Calculated properties

We ran LAK on r²SCAN geometries on an O atom (bonded to 1 In, 1 Ga and 1 Zn; 3.26 Å from the defect) at interstitial H (charge -1; as a hydroxyl; nearest metals Zn at 2.6 Å, In at 2.8 Å, Ga at 2.9 Å, Ga at 2.9 Å and In at 3.1 Å) in low-density a-InGaZnO4 model with ρ = 5.53 g·cm⁻³ (remark: such values missed their lab check; a learned potential made the glass; it may ionize in a larger cell; metals trap two of the electrons, and in HSE06 such forms are almost never as stable as charge +1) and found that its oxygen-17 quadrupolar coupling C_Q is 4.35 MHz.